DFT results

formula & theory & remark & log₁₀ of the desorption rate coefficient in s⁻¹ at 200 °C & log₁₀ of the desorption rate coefficient in s⁻¹ at 300 °C & log₁₀ of the desorption rate coefficient in s⁻¹ at 400 °C \\
\hline
H$_{2}$O_ads on molybdenum (321) & detailed balance with unit sticking on rev-vdW-DF2 & this method missed its lab check on binding energies & 6.8 & 8.2 & 9.2 \\